DFT results

Na3Li3V2F12 (R-3c, No. 167) was studied in r²SCAN+U, where its E(VB) − E(VB−1) in the spin channel of the valence-band maximum equals 0.00 eV.
Nb4SiSe8 (R3m) was studied in DFT (r2SCAN), where its E(VB) − E(VB−1) in the spin channel of the valence-band maximum equals 0.10 eV.